Calculated properties

Q: What does r²SCAN give for Ag₄CuSe₈Sn₃ (space group C2/m, no. 12)?
A: The Cu-site μ_spin magnitude (incl. SOC) is 0.23 Bohr magnetons.

Task: estimate the r²SCAN result for BiO₆PtSr (space group P312, no. 149).
Answer: Pt-site μ_spin magnitude (incl. SOC) 0.22 Bohr magnetons and total spin mag. moment incl. SO coupling 0.70 μB per formula unit

Q: What does r2SCAN+U+rVV10 give for Br₈Mn₂Pt (space group C2/m, no. 12)?
A: The Mn-site μ_spin magnitude (incl. SOC) is 4.38 Bohr magnetons.

Q: What does r²SCAN give for Ca₂Na₃O₆Os (space group C2/m, no. 12)?
A: The Os-site μ_spin magnitude (incl. SOC) is 1.38 Bohr magnetons.

Q: What does r²SCAN give for CaF₈Li₂Pu (space group I-4, no. 82)?
A: The Pu-site μ_spin magnitude (incl. SOC) is 3.41 Bohr magnetons and the total spin mag. moment incl. SO coupling is 3.85 μB per formula unit.

Q: What does r²SCAN give for MgO₆RuTe (space group P4₂nm, no. 102)?
A: The Ru-site μ_spin magnitude (incl. SOC) is 1.14 Bohr magnetons.

Task: estimate the r2SCAN+U result for BiCoIrO₆ (space group P4₂nm, no. 102).
Answer: Co-site μ_spin magnitude (incl. SOC) 2.55 Bohr magnetons and Ir-site μ_spin magnitude (incl. SOC) 0.66 Bohr magnetons

Task: estimate the r²SCAN result for AmCuRaS₃ (space group Cmcm, no. 63).
Answer: Am-site μ_spin magnitude (incl. SOC) 5.67 Bohr magnetons and total spin mag. moment incl. SO coupling 5.85 μB per formula unit